DFT results

We ran HISS on H interstitial near the amorphous Y2O3/amorphous SiO2 interface (2.0 Å into the amorphous SiO2 from interface 1, bonded to 1 O at charge +1, bonded to 1 Si at charge -1) (remark: one site in one model; a metastable level in HSE06; includes a wider rearrangement of the stack; the H stays a proton, with its electrons on the stack's own atoms; the same calculation in HSE06 missed its lab check) and found that its (+1/0) charge transition level above the VBM of amorphous Y2O3 is 5.50 eV.